Simulation summary

mBEEF run on TaTi5Sb2 [P-4m2] finished: density of states within about 0.2 eV of the Fermi level = 1.478 states/eV per atom
DFT-HSE06 run on Cd2MgPClI2 [Pm] finished: volume = 34 Å³ per atom
DFT-PBEsol run on Zn3PdAg [C2/c], at 2.5 GPa (remark: without LO-TO splitting) finished: top optical phonon = 223 cm⁻¹
HISS run on TiMnTe4 [P-3m1], at 1 GPa finished: largest spin moment on one atom = 4.094 μB
DFT-r2SCAN run on Cu2MgGeSeTe3 [Cm] finished: volume = 27 Å³ per atom
DFT-r2SCAN run on ZrZn [P4/nmm] (remark: doubtful) finished: Drude plasma energy (along c) = 3.150 eV
DFT-HSE06 run on Pt6MoAl [P4/mmm] finished: density of states within about 0.2 eV of the Fermi level = 0.530 states/eV per atom
DFT-PBEsol run on GaNi2La2 [Immm] finished: density = 7.837 g/cm³, mean distance to the nearest neighbour = 2.695 Å, lattice constant a = 4.293 Å, lattice constant b = 5.417 Å, lattice constant c = 8.470 Å, mean distance from the La site to its 15 nearest neighbours = 3.240 Å
DFT-HSE06 run on ordered Cd0.25Zn0.75Se0.25Te0.75 [R3m], P = 4 GPa finished: theoretical smallest direct gap = 2.058 eV
DFT (LDA) run on CdScCsCl6 [P312] (remark: doubtful) finished: hole mass (harmonic mean over directions) = 5.142 m_e
DFT (LDA) run on CdAlGaSe2Te2 [C2] finished: mean electron mass = 0.14 electron masses
DFT-PBEsol run on Mo5Zr2Ta [I4/mmm] finished: lowest optical phonon at the zone centre (negative if imaginary) = 112.7 cm⁻¹
HISS run on ordered Cd0.6Zn0.4Se0.6Te0.4 [Cm] finished: theoretical band gap = 1.7 eV
DFT-HSE06 run on InTa4C2P [P-6m2] (remark: without LO-TO splitting) finished: top optical phonon = 670 cm⁻¹
LAK run on NiIrNbMg [F-43m] finished: density of states within about 0.2 eV of the Fermi level = 0.730 states/eV per atom, mean Fermi velocity = 3.454 10⁵ m/s
DFT-r2SCAN run on AlRuBi2O6 [R-3] finished: density = 9.134 g/cm³, mean distance to the nearest neighbour = 2.024 Å, lattice constant a = 5.608 Å, lattice constant c = 12.86 Å, mean distance from Bi to its 9 nearest neighbours = 2.606 Å
EAM (force field) run on Cu3Ti [Pm-3m] finished: volume = 13 Å³ per atom
AM05 run on ordered BeZn2Se2S0.5Te0.5 [P1] finished: hole mass (harmonic mean over directions) = 0.347 m_e
PET-OMat-S (machine-learned potential) run on BeCdSSe [Cm] finished: energy of formation = -0.7 eV per atom
DFT (LDA) run on LaMo2Sn2C [P4/mmm] finished: theoretical band gap = 0.0 eV
DFT-r2SCAN run on Sn4C3Ge [I-42m] finished: volume = 19 Å³ per atom
DFT-HSE06 run on Be2PN3 [Cmc21] finished: theoretical band gap = 6.3 eV
PET-OMat-S (machine-learned potential) run on ordered HgGe0.5Si0.5As2 [I-4], uniaxially strained by -1% along [001] finished: volume = 26 Å³ per atom
DFT-PBEsol run on FrRb2Ag3As2 [R-3m], on the lattice of FrRb2Ag3P2 (remark: doubtful) finished: mean electronic relative permittivity = 8.362, long-wavelength refractive index (mean over directions) = 2.892
DFT-PBEsol run on SrCdCu4O6 [Pmm2] finished: energy of formation = -1.0 eV per atom
DFT-r2SCAN run on AgSr2 [I4/mmm] finished: volume = 38 Å³ per atom
PET-OMAD-S (machine-learned potential) run on TaWSi2 [P-6m2] finished: bulk modulus = 197 GPa
r²SCAN+D3(BJ)-ATM run on Cu3SrSO3 [Pm] finished: volume = 15 Å³ per atom
rVV10 run on nickel dioxide [P63mc], under biaxial strain of -1.5% in the (0001) plane (remark: doubtful: it relaxed to a cell whose proportions differ from the given one's by over 8%; without LO-TO splitting) finished: top optical phonon = 644 cm⁻¹
DFT-r2SCAN run on Rh5W2Mo [Amm2] finished: theoretical band gap = 0.0 eV
DFT-PBEsol run on Ir5Tl [Cmmm], on the lattice of Pt5Tl (remark: without LO-TO splitting) finished: top optical phonon = 172 cm⁻¹
rVV10 run on InAlTe3 [P21/m] finished: volume = 36 Å³ per atom